Computed values

crystal & case & functional & remark & result \\
\hline
slab model of the orthorhombic Pca21 HfO2 (100) surface (free-standing, 6 cation layers) & polar axis along c, under -1.5% biaxial strain, clean surfaces & LDA on r2SCAN+rVV10 geometries & not checked against measurements & specific surface energy (mean of both faces, relative to the equally strained crystal) 1.94 J/m^2; energy relative to the unstrained bulk monoclinic (P21/c) phase 543.1 meV per cation; parent-crystal energy at the film's strain, referenced to the bulk monoclinic P21/c phase at zero strain 49.3 meV per cation; absolute difference in E_vac between the top and bottom surfaces 0.00 eV \\
slab model of the orthorhombic Pca21 Hf0.5Zr0.5O2 (011) surface (free-standing, 8 cation layers) & polar axis c, Hf and Zr in alternate planes, in-plane lattice relaxed, with areas as cut, with 1 × (OH⁻ added on the positive face and H⁺ added on the negative face) per 37 Å² cell & LDA on r2SCAN+rVV10 geometries & not checked against measurements & specific surface energy (mean of both faces, relative to the crystal and free H2O at 0 K) 1.18 J/m^2; ΔE vs. bulk m-phase (P21/c) and free H2O at 0 K 388.5 meV per cation; E_rel of the parent crystal (reference: bulk monoclinic P21/c) 43.3 meV per cation \\
free-standing ZrO2 slab (parent phase: antipolar orthorhombic Pbca, orientation: (211), cation layers: 5) & indices referred to a 10.1 × 5.3 × 5.1 Å cell, in-plane lattice parameters optimized, as-cut areas used, clean surfaces & PBEsol on r2SCAN+rVV10 geometries & not checked against measurements & specific surface energy (mean of both faces) 1.13 J/m^2; energy with respect to the bulk monoclinic (P21/c) phase 362.7 meV per cation; E_rel of the parent crystal (reference: bulk monoclinic P21/c) 41.0 meV per cation; absolute difference in E_vac between the top and bottom surfaces 0.00 eV \\